BTaO4 [I41/amd], Si substituting for B, 1 in 6 by PBEsol (remark: doubtful) -> substitutional energy 1.83 eV
monoclinic Cd2HgTe3 [#6], Zn atom occupying a Cd lattice site (site 4 of 4), 1 in every 8 substituted by WC (remark: doubtful: it includes the strain energy of another functional's geometry) -> substitutional energy 0.01 eV
orthorhombic TaNbN2 [#44], C atom occupying a N lattice site (next to 4 Nb and 2 Ta), 1 in every 16 substituted by MACE-MPA-0 (machine-learned potential) -> substitutional energy 2.06 eV
cubic Ta2NbIr [#225], Ti atom occupying a Nb lattice site, 1 in every 8 substituted by r2SCAN -> substitutional energy 0.34 eV
hexagonal SnC [#186], In atom occupying a Sn lattice site (site 2 of 2), 1 in every 16 substituted by LDA (remark: doubtful: it includes the strain energy of another functional's geometry) -> substitutional energy 1.15 eV
SbNbS4 [P-6m2], W substituting for Nb, 1 in 4 by r2SCAN (remark: doubtful: it includes the strain energy of another functional's geometry) -> substitutional energy 1.18 eV
HfZrNbTe6, I atom occupying a Te lattice site (next to 1 Hf and 2 Zr) in a sheet, 1 in every 18 substituted by PBEsol (remark: doubtful) -> substitutional energy -0.41 eV
CsAuTe [Pmma], Sb substituting for Te, under -2.4% of biaxial strain in the (001) plane, 1 in 8 by PBEsol -> substitutional energy 1.38 eV
trigonal Hg3SeTe2 [#156], I atom occupying a Se lattice site, 1 in every 4 substituted by rev-vdW-DF2 (remark: doubtful: it includes the strain energy of another functional's geometry) -> substitutional energy -0.40 eV
1T-PtSe2 [#164], I atom occupying a Se lattice site, 1 in every 18 substituted by PBE (remark: doubtful: it includes the strain energy of another functional's geometry) -> substitutional energy 0.86 eV
Pt2SSe2Te, In atom occupying a Pt lattice site (next to 3 Se and 3 Te) in a sheet, 1 in every 8 substituted by PBE+D3(BJ) -> substitutional energy 0.29 eV
hexagonal SbVS4 [#187], Mo atom occupying a vanadium lattice site, 1 in every 4 substituted by PET-OMat-S (machine-learned potential) (remark: doubtful: it includes the strain energy of another functional's geometry) -> substitutional energy 0.17 eV